Computed values

DFT (LDA) predicts that H₈Nb₃Ti (Pm3̄m) (remark: doubtful: it includes the strain energy of another functional's geometry) has a ΔH_mix relative to TiH₂ (Fm3̄m) and NbH₂ (Fm3̄m) of -2.244 meV atom⁻¹.